First-principles data

Crystal, Space group, Case, measured, Theory, Result
Ba2SrCl6, Immm, -, -, PBEsol, a 5.041 Å; b 7.135 Å; cell parameter along the c axis 15.07 Å
Zr2V3Al, R-3m, "Mo substituting for Zr, 25% Mo", -, r²SCAN, a 4.992 Å; cell parameter along the c axis 13.46 Å; average bond length at the dopant site (16 nearest neighbors) 3.036 Å; volume change per atom -4.444 %
MnSn2, I4/mcm, -, "a = 6.66, c = 5.44 Å (CuAl2 type, X-ray diffraction)", PBEsol, a 6.507 Å; cell parameter along the c axis 5.318 Å
Pt5Zn, P4/mmm, -, -, r²SCAN, a 2.775 Å; cell parameter along the c axis 11.63 Å; mass density 19.30 g/cm³; mean nearest-neighbor separation 2.719 Å; shortest nearest-neighbor distance 2.662 Å